Computed values

HSE06 hybrid DFT predicts that Cu2In2SiGeSe8 [C2] has a mixing enthalpy with respect to I-4 CuInSiSe4 and I-4 CuInGeSe4 of 0.653 meV atom⁻¹.